First-principles data

DFT (r2SCAN) run on Au2MgSiSe4 (Pmn2_1) finished: theoretical density = 6.303 g cm⁻³, average nearest-neighbour interatomic distance = 2.367 Å, lattice parameter a = 8.023 Å, lattice parameter b = 7.532 Å, lattice parameter c = 6.647 Å, average Au-site bond length (4 nearest neighbors) = 2.682 Å
DFT (r2SCAN) run on Cs5FrH2F4 (C2/m) finished: theoretical density = 4.612 g cm⁻³, average nearest-neighbour interatomic distance = 3.040 Å, lattice parameter a = 22.64 Å, lattice parameter b = 4.335 Å, lattice parameter c = 7.510 Å, lattice parameter β (conventional cell) = 109.4 °
DFT (r2SCAN) run on GaIn2N3 (Imm2) finished: theoretical density = 6.714 g cm⁻³, average nearest-neighbour interatomic distance = 2.021 Å, lattice parameter a = 3.399 Å, lattice parameter b = 10.25 Å, lattice parameter c = 4.846 Å, average N-site bond length (4 nearest neighbors) = 2.094 Å
DFT (r2SCAN) run on AgLi2F3 (Immm) finished: theoretical density = 4.578 g cm⁻³, average nearest-neighbour interatomic distance = 2.002 Å, lattice parameter a = 2.901 Å, lattice parameter b = 4.713 Å, lattice parameter c = 9.484 Å, average Li-site bond length (6 nearest neighbors) = 2.138 Å